AlGaNa2Te4 (space group I-4, no. 82) was studied in r²SCAN+rVV10 shifted to the HSE06 gap, where its refractive index at long wavelengths equals 2.45, its electronic permittivity equals 6.02, its refractive index at 589 nm equals 2.68, its birefringence at long wavelengths equals 0.092, its birefringence at 589 nm equals 0.074 and its onset of direct absorption at 1 per μm equals 2.86 eV.